crystal & symmetry & case & theory & remark & result \\
\hline
first transition state in the aqueous oxidation of the Si-Si bond of SiH(OSiH3)(SiH3)-SiH3 (a cluster model of silicon's native oxide) by peracetic acid with HF & - & 3 further explicit waters, etchant at 1 mol/L, its parts already together, multistep oxidation; at this point: Si-O forms and 3 H transfers & ωB97M-V/SMD//B3LYP-D4 & - & Si-Si Wiberg bond order (bond to the leaving group) 0.94; intrinsic atomic orbital charge on the central Si 0.69 e; intrinsic atomic orbital charge on the leaving Si 0.36 e; Si-O Wiberg bond order (forming bond) 0.23 \\
molybdenum silicide (MoSi2) & I4/mmm & (001) cleavage through a layer of substitutional F on Si sites, C11b, F areal density 2.44 atoms/nm², i.e. 1 per 4 primitive cells of the cleavage plane, no net charge, cleavage between layers separated by 1.33 Å, symmetric Si termination & r2SCAN+rVV10 on r2SCAN geometries & not checked against measurements & change in the relaxed work of separation per F atom (its segregation energy from the crystal to the new surface, negative if it embrittles) -3.25 eV; relative change in the relaxed work of separation (from the pure crystal's) -23.2 %; relaxed work of separation (both faces together) 4.21 J/m² \\